DFT results

Ag₂MnP₂S₆ (space group C2/c, No. 15) by r2SCAN+rVV10 => calculated change in the smallest direct energy gap per unit volumetric strain 1.45 eV, volume scaling exponent of the magnetic moment 0.05, bulk modulus 35.5 GPa